Calculated properties

compound  symmetry  case  method  remark  result
monoclinic HgCN2  P21/c  As replacing C, 1 of 8 replaced  optB88-vdW  -  total spin magnetic moment of the cell 1 Bohr magnetons; maximum local spin moment 0.258 Bohr magnetons
alpha-Sn  Fd-3m  (311) slab, hydrogen-terminated film, 5.9 Å thick  DFT-LDA  -  electron affinity χ 3.7 eV
rhombohedral LaYBi2  R-3m  neutral interstitial Li atom, simulation box of 28 atoms  r2SCAN+SOC  -  density of states N(E) averaged over approximately EF ± 0.4 eV 0.205 states/eV per atom
rhombohedral SrCeN2  R-3m  (10-10) slab, d_slab = 10.4 Å  DFT (PBEsol)  -  vacuum work function 2.9 eV
orthorhombic Hf3Ti2C2N3  Imm2  neutral Ti-site vacancy (next to 4 C and 2 N), 50-atom host supercell, chemical potentials taken from the elemental phases  optB88-vdW  doubtful: it includes the strain energy of another functional's geometry  E_form 5.0 eV
monoclinic LiMnF4  P21/c  (010) slab, d_slab = 11.6 Å  LDA+U  -  maximum local spin moment 3.713 Bohr magnetons
rhombohedral Sr3MgY3S8  R-3m  Se replacing S (6-fold site), 1 of 16 replaced  DFT (PBEsol)  -  density of states N(E) averaged over approximately EF ± 0.4 eV 0.187 states/eV per atom
trigonal Ba2Pt3Zn6  P31m  neutral native Zn interstitial, 33-atom host supercell, chemical potentials taken from the elemental phases  HSE06 hybrid DFT  doubtful: it includes the strain energy of another functional's geometry  E_form 0.0 eV
HfZrRe4  P63mc  -  vdW-DF-C09  doubtful: it includes the strain energy of another functional's geometry  E_f -0.4 eV per atom
Ir2CoNi  I-4m2  (100) surface, 7.2 Å film  HSE06 hybrid DFT  doubtful  vacuum work function 4.9 eV
monoclinic CoNi4Cu5  C2/m  (100) slab, d_slab = 12.4 Å  r2SCAN meta-GGA  -  mean NN distance 2.421 Å; slab thickness d between the centres of the outermost atoms 11.08 Å; minimum distance between any two atoms 2.320 Å
NiCu  C2/m  (001) surface, 11.5 Å film  r2SCAN meta-GGA  -  density of states N(E) averaged over approximately EF ± 0.2 eV 0.956 states/eV per atom; spin polarisation of the electronic states near the Fermi level -62.59 %; maximum local spin moment 0.571 Bohr magnetons
triclinic Ba3Sr3Ca8  P-1  neutral Sr-site vacancy (next to 4 Ba, 6 Ca and 2 Sr), simulation box of 28 atoms  DFT-LDA  -  density of states N(E) averaged over approximately EF ± 0.4 eV 1.391 states/eV per atom
monoclinic LiP  P21/c  Ca replacing Li (9-fold site), 1 of 32 replaced  DFT-LDA  doubtful: it includes the strain energy of another functional's geometry  ΔE_sub 0.2 eV
YAgSn  -  (10-10) film, about 8 Å thick  r2SCAN meta-GGA  -  vacuum work function 4.6 eV
Y4SbBi3  P2/c  Te substituting for Bi (site 3 of 3), 8.33% Te  DFT (PBEsol)  doubtful  density of states N(E) averaged over approximately EF ± 0.4 eV 0.199 states/eV per atom
AgCdInS3  Cm  (010) surface, 4.1 Å film  HSE06 hybrid DFT  -  electron affinity χ 3.7 eV
orthorhombic LaYIrGa  Amm2  (010) slab, d_slab = 10.4 Å  PET-OMat-S (machine-learned potential)  -  surface energy σ 0.8 J m-2
Cu3P  P63cm  As substituting for P, 1 in 6  MACE-MPA-0 (machine-learned potential)  -  ΔE_sub 0.4 eV
monoclinic AgNCO  P21/m  Cl replacing O, 1 of 8 replaced  r2SCAN+rVV10  -  total spin magnetic moment of the cell 0.958 Bohr magnetons; maximum local spin moment 0.176 Bohr magnetons
monoclinic Nb4W3Mo4  C2/m  (110) slab, d_slab = 4.4 Å  HISS  -  density of states N(E) averaged over approximately EF ± 0.2 eV 0.773 states/eV per atom
Mg2MnCl6  -  O substituting for Cl (next to 1 Mg and 2 Mn) in a sheet, 1 in 18  r2SCAN+rVV10  doubtful  electron affinity χ 6.0 eV
Pd8AuSn2  Immm  (010) surface, 10.8 Å film  r2SCAN+rVV10  -  density of states N(E) averaged over approximately EF ± 0.2 eV 0.420 states/eV per atom
Ir2Ni  Pnma  (001) surface, 7.9 Å film  HISS  -  computed Eg 0.0 eV